Calculated properties

Co2NiGe3 (C2/m) / GGA-PBEsol / mean distance from the Ge site to its first shell of neighbours: 2.687 Å